Within r2SCAN, Ga2Mn3O8 [C2/m, monoclinic] is found to have a D_calc of 5.11 g/cm3, a signed distance to the hull of all other phases (positive above) of 20 meV per atom and a cohesive energy (E_coh) of 4.98 eV atom⁻¹.
Within RPBE against the same mixture relaxed again, Ti11B24As [R-3m] (compare: mixture) is found to have an E_RPBE(compound) − E_RPBE(competing-phase mixture) of 125 meV per atom.
Within r2SCAN, against HSE06's band edges, fluorine in an interstitial position (F_i) in SnIn4Se4 [Pa-3, cubic] is found to have a depth of the donor charge transition level from the CBM of 0.16 eV, an acceptor energy level E_A measured from the top of the valence band of 1.46 eV and a depth of the defect's deepest level from the nearer band edge of 0.16 eV.
Co5Ti3B2(110) [P4/mbm, tetragonal] was studied in r2SCAN, where its E_surf equals 2.9 J m-2.